We ran GGA-PBEsol on an aluminum atom occupying a gallium lattice site (Al(Ga)) (site 1 of 3) in ordered In0.25Ga0.75As in Pm (substitution level 1/12) and found that its substitution energy E_sub is -0.3 eV.